DFT results

Crystal	Symmetry	System	Functional	net spin magnetization integrated over the cell [Bohr magnetons]	Maximum atom-resolved spin moment [Bohr magnetons]
Be2RbBO3F2	R32	neutral boron vacancy (V_B), 36 atoms/cell	PBE+D3(BJ)	3	0.514